Crystal	Space group	Case	Theory	Remark	Result
filled β-Mn-type Mo3Ni2N	-	neutral hydrogen in an interstitial position, 24-atom supercell	r2SCAN+SOC	-	DOS near EF (about ±0.4 eV) 0.542 states/eV per atom
Ba4SeTe3	Pmmm	-	GW (G0W0@r2SCAN)	-	theoretical largest gap near EF 2.656 eV; theoretical HOMO-LUMO energy gap ΔEHL 2.656 eV
TiMnSb	P4/nmm	-	r²SCAN	-	atomic volume 17.2 Å^3/atom
rhombohedral Bi1 Pt2 Se3	R-3m, #166	bismuth-site lead, 1 out of 4	DFT-LDA	-	DOS near EF (about ±0.4 eV) 0.419 states/eV per atom
tetragonal Ge1 Pt10 Sc2 Si1	I4/mmm, #139	-	PET-OMat-S (machine-learned potential)	-	bulk modulus K 194 GPa
trigonal Al3 As2 Ga1 Sb2 (11-20) surface	P3m1, #156	10.4 Å thick layer	DFT-LDA	doubtful: it includes the strain energy of another functional's geometry	E_surf 0.65 J m-2
tetragonal Ag2 S2 Sr1	I41/amd, #141	neutral strontium vacancy defect, 30-atom supercell	HSE	-	theoretical largest gap near EF 2.560 eV; theoretical HOMO-LUMO energy gap ΔEHL 0.127 eV
trigonal Ta3 V8 Zr1	P3m1, #156	neutral vanadium vacancy defect (site 1 of 4), 36-atom supercell	WC	-	DOS near EF (about ±0.4 eV) 1.225 states/eV per atom
monoclinic C1 N2 Na2 (010) surface	C2/m, #12	19.8 Å thick layer	N12	-	IP 4.10 eV
monoclinic Bi5 S2 Sb1 Te7	Cm, #8	-	vdW-DF2	doubtful	conduction-band effective mass 0.15 mₑ
trigonal Na6 O1 Te2 (10-10) surface	P-3m1, #164	17.6 Å thick layer	HSE12s	-	conduction band minimum below the vacuum level 2.94 eV
Si5C7	Pmm2	As substituting for Si (site 4 of 5), 1 in 20	PET-OMAD-S (machine-learned potential)	-	ΔE_sub 2.99 eV
alpha-TiPt	-	-	HSEsol	-	DOS near EF (about ±0.4 eV) 0.598 states/eV per atom
Na3VBr6	C2	neutral Na vacancy (site 2 of 3), 30-atom cell	WC	-	total spin moment per cell 5 μB; largest local spin magnetic moment μ_spin 1.718 μB
hexagonal ordered ScSe0.25S0.75	P63/mmc, #194	-	r2SCAN+SOC	-	DOS near EF (about ±0.4 eV) 0.455 states/eV per atom
tetragonal Br2 Cl4 Cs2 Ge1 (101) surface	I4/mmm, #139	11.9 Å thick layer	SCAN	-	E_surf 0.10 J m-2